First-principles data

Formula & Symmetry & Method & Remark & log-log slope of magnetic moment versus volume & B [GPa] \\
\hline
tetragonal Sc$_{2}$Ti$_{2}$BiSb & I4mm & r2SCAN meta-GGA & - & 2.73 & 76.3 \\
Cr4GeSiC2 & P-6m2 & r2SCAN meta-GGA & - & 2.64 & 137 \\
cubic W$_{3}$Fe$_{3}$C & Fd$\bar{3}$m & r2SCAN meta-GGA & - & 1.32 & 254 \\
tetragonal Ti$_{3}$In$_{2}$Al & P4/mmm & r2SCAN meta-GGA & - & 2.13 & 107 \\
rhombohedral Th$_{2}$Fe$_{17}$H$_{3}$ & R$\bar{3}$m & r2SCAN meta-GGA & - & 0.63 & 146 \\
MgCo6As4 & P-6m2 & r2SCAN meta-GGA & - & 3.57 & 152 \\
tetragonal CaPt$_{2}$O$_{4}$ & P4$_{2}$/mmc & r2SCAN meta-GGA & - & 1.20 & 83.2 \\
Cu3Mn(PO4)4 & Pm & r2SCAN+U & - & -0.18 & 27.4 \\
orthorhombic FePt$_{2}$Zn & Pmmm & r2SCAN meta-GGA & - & 0.26 & 207 \\
C28H18Eu2N4O16S2 & P-1 & r2SCAN+rVV10 & - & 0.17 & 22.8 \\
LaCo2SiC & Cmcm & r2SCAN meta-GGA & - & 11.0 & 138 \\
tetragonal Hf$_{2}$TiSi$_{2}$ & P4/mbm & r2SCAN meta-GGA & - & 2.64 & 151 \\
hexagonal Y$_{3}$FeIn$_{3}$Ge$_{2}$ & P$\bar{6}$2m & r2SCAN meta-GGA & - & 0.86 & 78.5 \\
tetragonal Co$_{2}$Ni$_{3}$ & I4/mmm & r2SCAN meta-GGA & - & 0.46 & 223 \\
Cr2Ni6Pd & C2/m & r2SCAN meta-GGA & - & 2.19 & 188 \\
orthorhombic ScCr$_{6}$Ge$_{6}$ & Amm2 & r2SCAN meta-GGA & - & 1.82 & 87.2 \\
rhombohedral Co$_{3}$Ni$_{2}$ & R$\bar{3}$m & r2SCAN meta-GGA & - & 0.43 & 220 \\
monoclinic Ca$_{4}$IrGe & C2/c & r2SCAN meta-GGA & - & -3.18 & 35.4 \\
hexagonal Nb$_{4}$VS$_{8}$ & P6$_{3}$/mmc & r2SCAN meta-GGA & - & 1.08 & 84.5 \\
AlCr4Se8 & F-43m & r2SCAN meta-GGA & - & 0.55 & 57.6 \\
orthorhombic TiPt$_{3}$Al$_{2}$ & Pmmm & r2SCAN meta-GGA & - & 6.18 & 202 \\
orthorhombic TiMnSi & Pnma & r2SCAN meta-GGA & - & 1.52 & 129 \\
Li2IrCl6 & R-3 & r2SCAN+rVV10 & - & 0.18 & 18.5 \\
Th2Zn17-type samarium iron nitride & - & r2SCAN meta-GGA & 4f moments left out & 0.63 & 152 \\